Relaxed structures from a DFT study of these cases:
- the reaction Ti(OiPr)2* + iPrOH(g) → Ti(OiPr)3* + H* (on O) at a top Ti atom (originally bonded to 5 O) on bare rutile TiO2(110)
- a top Ti atom (originally bonded to 5 O) carrying 2 OiPr (the surface has 2 H on its O atoms) on bare rutile TiO2(110)
- a top Ti atom (originally bonded to 5 O) carrying 3 OiPr (the surface has 3 H on its O atoms) on bare rutile TiO2(110)

They can include metastable forms and reference structures, such as a clean host or a free molecule. Learned potentials proposed many of the starting structures, and made any amorphous part.

A slab (C9H36O81Ti36), relaxed in r2SCAN+rVV10 with the first 54 atoms held:
162
Lattice="10.9719 0 0 3.3121 10.4601 0 0 0 30" pbc="T T F"
H 0.693 0.504 6
H 3.074 2.247 6
H 5.455 3.991 6
H 7.835 5.734 6
H 10.216 7.477 6
H 12.597 9.221 6
H 6.201 1.511 6.433
O 2.484 1.582 6.391
O 4.865 3.325 6.391
H 8.581 3.255 6.433
H 10.962 4.998 6.433
O 7.245 5.068 6.391
H 2.371 6.741 6.433
O 9.626 6.812 6.391
H 4.751 8.485 6.433
O 12.007 8.555 6.391
H 7.132 10.228 6.433
O 3.415 10.299 6.391
O 6.676 0.872 7.001
O 9.057 2.615 7.001
O 11.438 4.358 7.001
O 2.846 6.102 7.001
O 5.227 7.845 7.001
O 7.608 9.588 7.001
Ti 0 0 8.27
Ti 5.486 0 8.27
O 9.032 0.152 8.27
O 4.321 1.591 8.27
Ti 2.381 1.743 8.27
Ti 7.867 1.743 8.27
O 11.413 1.895 8.27
O 6.701 3.335 8.27
Ti 4.761 3.487 8.27
Ti 10.247 3.487 8.27
O 2.821 3.639 8.27
O 9.082 5.078 8.27
Ti 1.656 5.23 8.27
Ti 7.142 5.23 8.27
O 5.202 5.382 8.27
O 11.463 6.821 8.27
Ti 4.037 6.973 8.27
Ti 9.523 6.973 8.27
O 7.583 7.125 8.27
O 2.871 8.565 8.27
Ti 6.417 8.717 8.27
Ti 11.903 8.717 8.27
O 9.963 8.869 8.27
O 5.252 10.308 8.27
O 6.676 0.872 9.538
O 9.057 2.615 9.538
O 11.438 4.358 9.538
O 2.846 6.102 9.538
O 5.227 7.845 9.538
O 7.608 9.588 9.538
O 2.39 1.714 10.29
O 4.776 3.477 10.273
O 7.161 5.225 10.288
O 9.544 6.969 10.293
O 11.94 8.714 10.29
O 3.342 10.454 10.297
Ti 5.931 4.295 11.416
Ti 10.787 7.85 11.439
O 8.638 0.715 11.541
Ti 3.506 2.525 11.544
O 7.117 2.759 11.534
O 2.412 4.202 11.538
O 9.504 4.522 11.527
O 4.804 5.933 11.526
Ti 8.358 6.079 11.461
O 11.89 6.26 11.548
O 7.191 7.673 11.536
O 9.568 9.417 11.522
Ti 13.211 9.639 11.483
Ti 6.695 0.84 11.646
O 4.763 1.008 11.556
O 11.001 2.462 11.562
Ti 9.061 2.597 11.607
Ti 11.459 4.347 11.599
Ti 5.23 7.827 11.552
O 3.3 7.983 11.556
Ti 7.63 9.573 11.585
O 5.689 9.717 11.575
Ti 1.256 0.9 11.687
Ti 2.876 6.073 11.663
O 2.409 1.761 12.787
O 4.795 3.493 12.812
O 7.166 5.22 12.824
O 9.539 6.966 12.836
O 11.883 8.722 12.823
O 3.32 10.429 12.859
O 6.72 0.838 13.542
O 9.016 2.653 13.509
O 11.417 4.399 13.528
O 2.857 6.062 13.55
O 5.241 7.768 13.504
O 7.678 9.559 13.527
Ti 4.793 3.424 14.615
Ti 7.159 5.196 14.613
Ti 9.543 6.982 14.628
Ti 11.935 8.752 14.613
Ti 10.285 3.434 14.704
Ti 6.444 8.624 14.664
Ti 0.109 0.076 14.84
Ti 7.792 1.616 14.944
O 4.56 1.685 14.945
O 11.226 1.89 14.854
H 2.424 2.843 14.863
O 2.798 8.507 14.879
O 5.233 10.184 14.928
Ti 5.39 0.041 15.027
O 9.043 0.11 14.96
O 6.736 3.363 14.992
O 2.884 3.689 15.003
O 9.062 5.107 15.018
Ti 1.733 5.365 14.953
O 5.279 5.351 14.997
O 11.445 6.833 14.982
Ti 4.097 7.005 15.046
O 7.621 7.09 14.954
O 9.97 8.794 15.01
O 6.719 0.805 16.103
O 11.472 4.299 16.132
O 2.87 6.107 16.114
O 5.268 7.925 16.057
O 7.402 9.681 16.1
O 9.063 2.616 16.155
H 8.619 3.287 16.683
H 11.933 3.633 16.66
O 3.643 10.332 16.824
Ti 5.627 10.213 16.924
H 9.371 0.237 17.355
O 2.645 1.448 17.414
H 5.043 2.706 17.537
H 13.187 8.248 17.605
H 2.919 4.08 17.849
C 13.599 10.361 17.849
H 7.157 7.755 17.9
H 5.148 1.083 18.214
C 4.755 2.084 18.389
C 13.405 8.963 18.401
O 5.964 9.317 18.436
H 10.801 1.897 18.46
H 4.932 6.857 18.479
C 3.247 2.064 18.551
C 2.676 3.461 18.717
H 1.592 3.431 18.845
C 6.648 8.122 18.801
C 10.668 0.913 18.91
H 3.336 8.63 18.914
H 12.575 8.958 19.112
H 5.221 2.496 19.287
C 5.651 7.078 19.269
H 0.621 0.618 19.413
H 2.992 1.451 19.428
H 6.174 6.156 19.532
H 8.372 9.224 19.478
H 3.103 3.94 19.6
H 9.876 0.978 19.659
C 7.68 8.471 19.858
H 8.252 7.585 20.138
H 5.115 7.432 20.153
H 7.189 8.865 20.75

A slab (C9H36O81Ti36), relaxed in r2SCAN+rVV10 with the first 54 atoms held:
162
Lattice="10.9719 0 0 3.3121 10.4601 0 0 0 30" pbc="T T F"
H 0.693 0.504 6
H 3.074 2.247 6
H 5.455 3.991 6
H 7.835 5.734 6
H 10.216 7.477 6
H 12.597 9.221 6
H 6.201 1.511 6.433
O 2.484 1.582 6.391
O 4.865 3.325 6.391
H 8.581 3.255 6.433
H 10.962 4.998 6.433
O 7.245 5.068 6.391
H 2.371 6.741 6.433
O 9.626 6.812 6.391
H 4.751 8.485 6.433
O 12.007 8.555 6.391
H 7.132 10.228 6.433
O 3.415 10.299 6.391
O 6.676 0.872 7.001
O 9.057 2.615 7.001
O 11.438 4.358 7.001
O 2.846 6.102 7.001
O 5.227 7.845 7.001
O 7.608 9.588 7.001
Ti 0 0 8.27
Ti 5.486 0 8.27
O 9.032 0.152 8.27
O 4.321 1.591 8.27
Ti 2.381 1.743 8.27
Ti 7.867 1.743 8.27
O 11.413 1.895 8.27
O 6.701 3.335 8.27
Ti 4.761 3.487 8.27
Ti 10.247 3.487 8.27
O 2.821 3.639 8.27
O 9.082 5.078 8.27
Ti 1.656 5.23 8.27
Ti 7.142 5.23 8.27
O 5.202 5.382 8.27
O 11.463 6.821 8.27
Ti 4.037 6.973 8.27
Ti 9.523 6.973 8.27
O 7.583 7.125 8.27
O 2.871 8.565 8.27
Ti 6.417 8.717 8.27
Ti 11.903 8.717 8.27
O 9.963 8.869 8.27
O 5.252 10.308 8.27
O 6.676 0.872 9.538
O 9.057 2.615 9.538
O 11.438 4.358 9.538
O 2.846 6.102 9.538
O 5.227 7.845 9.538
O 7.608 9.588 9.538
O 2.391 1.71 10.291
O 4.777 3.476 10.272
O 7.162 5.224 10.285
O 9.546 6.968 10.291
O 11.945 8.714 10.292
O 3.341 10.45 10.303
Ti 5.936 4.287 11.415
Ti 10.802 7.835 11.439
O 8.639 0.714 11.542
Ti 3.515 2.512 11.542
O 7.118 2.758 11.533
O 2.414 4.201 11.534
O 9.505 4.52 11.528
O 4.804 5.932 11.524
Ti 8.369 6.068 11.456
O 7.189 7.671 11.531
Ti 5.245 7.834 11.547
O 9.569 9.417 11.518
Ti 13.218 9.633 11.493
Ti 6.707 0.836 11.637
O 4.764 1.006 11.555
O 11.002 2.461 11.559
Ti 9.07 2.598 11.603
Ti 11.478 4.338 11.6
O 11.889 6.257 11.551
O 3.299 7.98 11.562
Ti 7.65 9.566 11.589
O 5.688 9.715 11.576
Ti 1.264 0.89 11.695
Ti 2.895 6.072 11.659
O 2.41 1.763 12.789
O 4.793 3.494 12.809
O 7.165 5.221 12.82
O 9.537 6.967 12.832
O 11.878 8.72 12.828
O 3.324 10.433 12.873
O 6.718 0.838 13.536
O 9.024 2.65 13.505
O 11.425 4.385 13.53
O 2.863 6.05 13.55
O 5.246 7.766 13.499
O 7.681 9.554 13.522
Ti 4.794 3.418 14.613
Ti 7.161 5.196 14.606
Ti 9.543 6.981 14.623
Ti 11.94 8.749 14.62
Ti 10.287 3.427 14.709
Ti 6.44 8.619 14.666
Ti 0.097 0.057 14.865
O 9.043 0.116 14.938
Ti 7.794 1.615 14.93
O 4.559 1.68 14.938
O 11.21 1.873 14.902
H 2.433 2.84 14.921
O 2.808 8.508 14.85
O 5.237 10.194 14.924
Ti 5.397 0.037 15.013
O 6.734 3.362 14.981
O 2.892 3.691 15.024
O 9.061 5.104 15.01
O 5.279 5.35 14.996
Ti 1.734 5.362 14.95
O 11.446 6.829 14.975
Ti 4.104 6.993 15.037
O 7.623 7.09 14.951
O 9.97 8.792 15.007
O 5.274 7.914 16.047
O 6.722 0.803 16.095
O 9.041 2.637 16.148
O 11.468 4.304 16.13
O 2.865 6.121 16.113
O 7.412 9.683 16.093
H 8.581 3.324 16.64
H 11.909 3.638 16.674
O 3.666 10.238 16.859
Ti 5.659 10.262 16.895
H 12.817 8.277 17.237
H 11.866 9.814 17.215
O 2.629 1.514 17.366
H 4.929 2.957 17.508
C 12.591 9.208 17.764
H 2.76 4.156 17.907
H 7.007 7.699 17.97
H 5.169 1.309 18.093
H 9.7 1.497 18.105
C 13.864 9.986 18.055
C 4.706 2.267 18.328
O 5.971 9.39 18.427
C 3.206 2.133 18.515
H 4.685 7.064 18.508
C 2.543 3.48 18.739
H 12.126 8.934 18.714
H 3.532 9.364 18.688
C 10.283 0.843 18.755
H 1.461 3.374 18.845
C 6.518 8.148 18.845
H 11.224 1.339 19.002
H 5.16 2.667 19.238
C 5.401 7.232 19.313
H 3.012 1.474 19.373
H 8.333 9.082 19.533
H 5.81 6.266 19.618
H 9.732 0.67 19.681
H 2.925 3.941 19.652
C 7.554 8.423 19.92
H 8.019 7.492 20.249
H 4.884 7.671 20.17
H 7.086 8.904 20.782

A slab (C9H36O81Ti36), relaxed in r2SCAN+rVV10 with the first 54 atoms held:
162
Lattice="10.9719 0 0 3.3121 10.4601 0 0 0 30" pbc="T T F"
H 0.693 0.504 6
H 3.074 2.247 6
H 5.455 3.991 6
H 7.835 5.734 6
H 10.216 7.477 6
H 12.597 9.221 6
H 6.201 1.511 6.433
O 2.484 1.582 6.391
O 4.865 3.325 6.391
H 8.581 3.255 6.433
H 10.962 4.998 6.433
O 7.245 5.068 6.391
H 2.371 6.741 6.433
O 9.626 6.812 6.391
H 4.751 8.485 6.433
O 12.007 8.555 6.391
H 7.132 10.228 6.433
O 3.415 10.299 6.391
O 6.676 0.872 7.001
O 9.057 2.615 7.001
O 11.438 4.358 7.001
O 2.846 6.102 7.001
O 5.227 7.845 7.001
O 7.608 9.588 7.001
Ti 0 0 8.27
Ti 5.486 0 8.27
O 9.032 0.152 8.27
O 4.321 1.591 8.27
Ti 2.381 1.743 8.27
Ti 7.867 1.743 8.27
O 11.413 1.895 8.27
O 6.701 3.335 8.27
Ti 4.761 3.487 8.27
Ti 10.247 3.487 8.27
O 2.821 3.639 8.27
O 9.082 5.078 8.27
Ti 1.656 5.23 8.27
Ti 7.142 5.23 8.27
O 5.202 5.382 8.27
O 11.463 6.821 8.27
Ti 4.037 6.973 8.27
Ti 9.523 6.973 8.27
O 7.583 7.125 8.27
O 2.871 8.565 8.27
Ti 6.417 8.717 8.27
Ti 11.903 8.717 8.27
O 9.963 8.869 8.27
O 5.252 10.308 8.27
O 6.676 0.872 9.538
O 9.057 2.615 9.538
O 11.438 4.358 9.538
O 2.846 6.102 9.538
O 5.227 7.845 9.538
O 7.608 9.588 9.538
O 2.391 1.718 10.29
O 4.775 3.468 10.275
O 7.158 5.217 10.288
O 9.542 6.964 10.29
O 11.94 8.715 10.293
O 3.335 10.455 10.301
Ti 5.918 4.282 11.431
Ti 10.767 7.871 11.429
O 8.639 0.715 11.546
O 7.127 2.759 11.545
O 2.405 4.205 11.545
O 9.503 4.518 11.528
O 4.803 5.932 11.519
Ti 8.348 6.069 11.458
O 11.884 6.258 11.545
O 7.197 7.673 11.527
O 9.569 9.419 11.522
Ti 13.222 9.629 11.503
O 4.762 1.01 11.563
Ti 3.489 2.542 11.561
O 11.006 2.466 11.552
Ti 9.08 2.574 11.583
Ti 11.453 4.363 11.563
Ti 5.249 7.802 11.553
O 3.306 7.989 11.551
Ti 7.619 9.589 11.585
O 5.691 9.717 11.564
Ti 1.258 0.88 11.679
Ti 6.689 0.853 11.655
Ti 2.863 6.092 11.676
O 2.394 1.756 12.793
O 4.778 3.501 12.816
O 7.163 5.213 12.823
O 9.539 6.962 12.832
O 11.879 8.72 12.828
O 3.331 10.426 12.871
O 6.72 0.838 13.545
O 9.059 2.643 13.517
O 11.413 4.401 13.532
O 2.868 6.105 13.539
O 5.265 7.764 13.487
O 7.672 9.554 13.523
H 1.308 2.081 14.582
Ti 4.66 3.431 14.639
Ti 7.126 5.153 14.611
Ti 9.582 6.98 14.62
Ti 11.9 8.745 14.617
Ti 10.216 3.544 14.668
Ti 6.484 8.564 14.668
O 11.357 1.908 14.848
O 2.832 8.541 14.84
O 9.059 0.12 14.944
O 4.538 1.654 14.935
O 5.224 10.183 14.948
Ti 3.414 10.382 14.895
Ti 5.369 0.057 15.015
Ti 7.779 1.62 14.954
O 6.748 3.358 14.997
O 2.915 3.784 14.955
O 9.083 5.091 15.011
Ti 1.808 5.252 14.958
O 5.283 5.361 14.991
O 11.453 6.846 14.963
Ti 4.099 6.977 15.033
O 7.638 7.062 14.966
O 9.974 8.805 14.982
O 5.272 7.925 16.038
O 6.713 0.808 16.113
O 9.108 2.593 16.123
O 11.467 4.288 16.137
O 2.87 6.17 16.118
O 7.417 9.633 16.095
H 11.886 3.552 16.602
H 8.716 3.221 16.737
Ti 5.678 10.128 16.945
O 3.666 10.244 16.884
H 3.724 3.806 17.233
H 11.865 9.804 17.227
H 5.101 2.646 17.279
H 12.832 8.277 17.267
O 2.755 1.322 17.516
C 12.593 9.209 17.786
C 4.313 3.136 17.861
H 6.707 7.332 17.905
H 9.64 1.492 18.105
C 13.854 10.004 18.079
H 4.32 6.976 18.398
O 5.904 9.132 18.417
C 3.435 2.076 18.513
H 4.791 3.741 18.634
H 12.123 8.937 18.734
H 3.523 9.4 18.727
H 5.017 0.659 18.832
C 10.257 0.871 18.754
C 6.273 7.813 18.791
H 11.19 1.399 18.963
H 2.657 2.58 19.105
C 5.038 7.04 19.216
C 4.251 1.172 19.419
H 5.315 6.025 19.511
H 8.182 8.472 19.549
H 9.732 0.706 19.697
H 3.622 0.424 19.898
C 7.32 7.896 19.888
H 4.565 7.525 20.074
H 4.744 1.768 20.19
H 7.657 6.895 20.164
H 6.906 8.378 20.776

A slab (C9H36O81Ti36), relaxed in r2SCAN+rVV10 with the first 54 atoms held:
162
Lattice="10.9719 0 0 3.3121 10.4601 0 0 0 30" pbc="T T F"
H 0.693 0.504 6
H 3.074 2.247 6
H 5.455 3.991 6
H 7.835 5.734 6
H 10.216 7.477 6
H 12.597 9.221 6
H 6.201 1.511 6.433
O 2.484 1.582 6.391
O 4.865 3.325 6.391
H 8.581 3.255 6.433
H 10.962 4.998 6.433
O 7.245 5.068 6.391
H 2.371 6.741 6.433
O 9.626 6.812 6.391
H 4.751 8.485 6.433
O 12.007 8.555 6.391
H 7.132 10.228 6.433
O 3.415 10.299 6.391
O 6.676 0.872 7.001
O 9.057 2.615 7.001
O 11.438 4.358 7.001
O 2.846 6.102 7.001
O 5.227 7.845 7.001
O 7.608 9.588 7.001
Ti 0 0 8.27
Ti 5.486 0 8.27
O 9.032 0.152 8.27
O 4.321 1.591 8.27
Ti 2.381 1.743 8.27
Ti 7.867 1.743 8.27
O 11.413 1.895 8.27
O 6.701 3.335 8.27
Ti 4.761 3.487 8.27
Ti 10.247 3.487 8.27
O 2.821 3.639 8.27
O 9.082 5.078 8.27
Ti 1.656 5.23 8.27
Ti 7.142 5.23 8.27
O 5.202 5.382 8.27
O 11.463 6.821 8.27
Ti 4.037 6.973 8.27
Ti 9.523 6.973 8.27
O 7.583 7.125 8.27
O 2.871 8.565 8.27
Ti 6.417 8.717 8.27
Ti 11.903 8.717 8.27
O 9.963 8.869 8.27
O 5.252 10.308 8.27
O 6.676 0.872 9.538
O 9.057 2.615 9.538
O 11.438 4.358 9.538
O 2.846 6.102 9.538
O 5.227 7.845 9.538
O 7.608 9.588 9.538
O 2.429 1.74 10.291
O 4.781 3.466 10.308
O 7.149 5.199 10.295
O 9.54 6.958 10.293
O 11.924 8.704 10.288
O 3.339 10.449 10.272
Ti 8.328 6.025 11.44
Ti 13.192 9.58 11.418
O 8.644 0.707 11.513
Ti 1.317 0.914 11.533
O 11.005 2.455 11.533
Ti 5.883 4.265 11.501
O 11.881 6.26 11.548
O 7.195 7.676 11.515
Ti 10.741 7.825 11.456
O 9.571 9.413 11.527
Ti 7.611 9.548 11.524
Ti 6.692 0.864 11.575
O 4.764 0.999 11.584
Ti 9.096 2.561 11.567
O 7.144 2.756 11.563
O 2.421 4.209 11.571
O 9.496 4.504 11.554
O 4.799 5.932 11.551
Ti 2.869 6.082 11.607
O 3.308 8.001 11.552
O 5.692 9.719 11.557
Ti 3.545 2.57 11.705
Ti 11.454 4.346 11.683
Ti 5.263 7.805 11.707
O 2.371 1.724 12.791
O 7.162 5.268 12.836
O 9.532 6.977 12.834
O 11.911 8.721 12.823
O 3.31 10.45 12.81
O 4.803 3.474 12.881
O 6.766 0.829 13.503
O 9.111 2.583 13.544
O 11.419 4.372 13.539
O 2.856 6.142 13.515
O 7.62 9.492 13.511
O 5.283 7.804 13.557
Ti 7.107 5.248 14.626
Ti 9.532 6.976 14.623
Ti 11.945 8.709 14.608
Ti 3.369 10.443 14.61
Ti 8.812 10.379 14.58
H 1.361 2.064 14.786
O 4.547 1.562 14.941
Ti 7.936 1.835 14.901
Ti 4.664 3.441 14.885
O 6.813 3.371 14.87
Ti 10.19 3.521 14.908
O 2.904 3.758 14.9
Ti 1.811 5.275 14.868
O 2.85 8.573 14.936
O 9.038 0.083 15.028
O 11.391 1.886 14.968
O 9.111 5.111 14.97
O 5.263 5.344 14.958
O 11.434 6.859 14.98
Ti 4.088 6.995 15.017
O 7.658 7.088 15.023
Ti 6.363 8.781 15.037
O 9.996 8.852 14.976
O 5.086 10.114 14.971
O 9.092 2.608 16.06
O 2.856 6.148 16.064
O 5.289 7.781 16.133
O 7.61 9.803 16.071
O 6.636 0.855 16.155
O 11.518 4.305 16.162
H 12.033 3.637 16.635
H 7.118 0.192 16.661
Ti 4.299 1.163 16.916
O 4.863 3.076 16.878
H 6.281 5.5 17.227
O 2.573 1.4 17.314
H 0.632 0.83 17.352
H 7.314 4.027 17.361
C 6.522 4.617 17.827
H 3.85 5.384 17.933
H 5.351 9.325 17.993
C 1.458 0.948 18.069
C 5.281 3.774 18.076
H 9.645 9.531 18.15
O 5.015 0.596 18.469
H 7.586 1.211 18.644
H 11.829 2.97 18.609
C 4.126 4.587 18.624
C 5.066 10.075 18.731
H 5.541 2.986 18.79
H 3.255 3.95 18.784
H 6.897 4.982 18.786
C 9.333 10.201 18.969
C 1.07 2.01 19.084
H 4.177 9.717 19.255
C 7.21 0.565 19.441
H 5.875 10.192 19.455
H 11.144 1.7 19.621
H 4.409 5.032 19.581
H 7.911 8.754 19.695
H 1.878 2.15 19.806
H 11.331 10.371 19.772
C 8.748 9.34 20.075
H 6.914 1.198 20.281
H 9.503 8.657 20.466
H 8.391 9.972 20.891

A slab (C9H36O81Ti36), relaxed in r2SCAN+rVV10 with the first 54 atoms held:
162
Lattice="10.9719 0 0 3.3121 10.4601 0 0 0 30" pbc="T T F"
H 0.693 0.504 6
H 3.074 2.247 6
H 5.455 3.991 6
H 7.835 5.734 6
H 10.216 7.477 6
H 12.597 9.221 6
H 6.201 1.511 6.433
O 2.484 1.582 6.391
O 4.865 3.325 6.391
H 8.581 3.255 6.433
H 10.962 4.998 6.433
O 7.245 5.068 6.391
H 2.371 6.741 6.433
O 9.626 6.812 6.391
H 4.751 8.485 6.433
O 12.007 8.555 6.391
H 7.132 10.228 6.433
O 3.415 10.299 6.391
O 6.676 0.872 7.001
O 9.057 2.615 7.001
O 11.438 4.358 7.001
O 2.846 6.102 7.001
O 5.227 7.845 7.001
O 7.608 9.588 7.001
Ti 0 0 8.27
Ti 5.486 0 8.27
O 9.032 0.152 8.27
O 4.321 1.591 8.27
Ti 2.381 1.743 8.27
Ti 7.867 1.743 8.27
O 11.413 1.895 8.27
O 6.701 3.335 8.27
Ti 4.761 3.487 8.27
Ti 10.247 3.487 8.27
O 2.821 3.639 8.27
O 9.082 5.078 8.27
Ti 1.656 5.23 8.27
Ti 7.142 5.23 8.27
O 5.202 5.382 8.27
O 11.463 6.821 8.27
Ti 4.037 6.973 8.27
Ti 9.523 6.973 8.27
O 7.583 7.125 8.27
O 2.871 8.565 8.27
Ti 6.417 8.717 8.27
Ti 11.903 8.717 8.27
O 9.963 8.869 8.27
O 5.252 10.308 8.27
O 6.676 0.872 9.538
O 9.057 2.615 9.538
O 11.438 4.358 9.538
O 2.846 6.102 9.538
O 5.227 7.845 9.538
O 7.608 9.588 9.538
O 0.031 0 10.277
O 2.409 1.751 10.292
O 4.777 3.476 10.297
O 7.15 5.21 10.291
O 9.542 6.968 10.291
O 11.925 8.711 10.289
Ti 8.321 6.064 11.43
Ti 13.172 9.634 11.427
O 8.633 0.706 11.516
Ti 5.878 4.291 11.49
O 9.498 4.508 11.548
O 4.791 5.937 11.547
O 11.876 6.257 11.526
O 7.192 7.679 11.524
Ti 10.734 7.861 11.463
O 3.312 8.01 11.536
O 9.568 9.41 11.538
Ti 1.302 0.927 11.565
Ti 6.674 0.887 11.552
O 4.757 1.007 11.553
O 11.012 2.469 11.552
O 7.134 2.762 11.554
O 2.412 4.216 11.573
Ti 11.428 4.352 11.59
Ti 2.843 6.124 11.608
Ti 7.601 9.578 11.571
O 5.68 9.719 11.558
Ti 3.524 2.605 11.662
Ti 9.073 2.583 11.673
Ti 5.247 7.817 11.656
O 10.961 0.013 12.817
O 2.401 1.722 12.795
O 7.162 5.268 12.821
O 9.556 6.948 12.833
O 11.936 8.698 12.823
O 4.795 3.486 12.859
O 6.732 0.831 13.48
O 9.067 2.579 13.549
O 11.4 4.389 13.542
O 2.815 6.189 13.514
O 7.615 9.533 13.516
O 5.255 7.792 13.552
H 3.417 1.378 14.475
Ti 0.095 0.051 14.641
Ti 7.17 5.228 14.607
Ti 9.558 6.878 14.626
Ti 11.985 8.72 14.614
Ti 8.953 10.303 14.638
Ti 1.677 5.213 14.692
O 6.75 3.403 14.839
Ti 4.677 3.557 14.843
O 2.925 3.87 14.838
O 4.305 1.548 14.853
O 10.018 8.799 14.94
O 5.16 10.129 14.905
O 8.985 0.069 14.992
Ti 7.802 1.76 15.025
Ti 10.222 3.306 14.964
O 9.079 5.079 14.972
O 5.253 5.384 14.981
O 11.464 6.841 15.039
Ti 4.167 7.066 14.968
O 7.682 7.104 14.987
O 2.861 8.573 15.034
Ti 6.432 8.817 15.026
O 11.22 1.794 15.088
O 6.457 0.923 16.01
O 8.962 2.621 16.11
O 11.53 4.283 16.138
O 5.29 7.813 16.123
O 7.652 9.778 16.086
O 2.854 6.108 16.159
H 12.099 3.645 16.59
H 2.344 6.703 16.717
O 4.775 3.092 16.794
Ti 4.48 1.122 16.967
H 4.603 10.24 17.335
H 4.862 5.043 17.381
O 2.775 1.154 17.499
H 7.167 4.05 17.464
H 9.957 9.067 17.497
H 11.219 1.967 17.809
C 5.029 4.065 17.839
C 1.73 0.42 18.114
C 6.469 3.957 18.299
H 7.372 0.777 18.429
O 5.332 0.689 18.481
C 0.679 1.389 18.626
H 3.008 3.949 18.577
C 10.036 9.198 18.577
H 6.649 2.99 18.771
H 6.342 9.299 18.795
C 6.585 0.207 18.941
H 11.004 8.819 18.913
C 4.027 3.882 18.961
H 6.686 4.745 19.023
H 10.838 0.842 19.109
H 9.248 8.613 19.056
C 5.605 9.99 19.207
H 1.119 2.07 19.358
H 4.156 2.912 19.448
H 4.168 4.667 19.707
H 4.803 9.408 19.665
H 2.776 0.134 19.978
C 6.663 0.441 20.439
H 6.54 1.499 20.674
H 7.629 0.112 20.826
H 9.187 10.341 20.946
